Simulation summary

crystal	symmetry	case	functional	remark	E_surf [J/m2]
Zn₅S₂Se₂Te(1 0 0) surface	Imm2	8.0 Å film	optB88-vdW	doubtful: it includes the strain energy of another functional's geometry	0.46
MgHgZnS₃ (magnesium mercury zinc sulfide)	P3m1	(11-20) facet, 4.0 Å film	RPBE+U	doubtful: it includes the strain energy of another functional's geometry	0.10